formula	symmetry	method	energy above the hull (EAH) [meV per atom]	cohesive energy Ec [eV atom⁻¹]	ρ [g/cc]	ΔEf with SOC [eV atom⁻¹]
Sr3Sb2	I-42d	r2SCAN+rVV10	17	3.52	4.47	-1.241